{"formula": "sinoite (Si2N2O)", "case": "(110) surface plane, d_slab = 14.2 Å", "xc": "HSE06@PBE", "EA [eV]": 2.40}
{"formula": "aluminum gallium arsenide (AlGa2As3)", "sg": "No. 156", "case": "(11-20) surface plane, d_slab = 4.0 Å", "xc": "r2SCAN meta-GGA", "EA [eV]": 3.60}
{"formula": "beta-Y2Si2O7 (110) surface", "sg": "No. 12", "case": "d_slab = 16.1 Å", "xc": "DFT (PBE)", "EA [eV]": 2.00}
{"formula": "B4N3P (010) surface", "sg": "No. 8", "case": "d_slab = 4.1 Å", "xc": "DFT (PBE)", "EA [eV]": 5.76}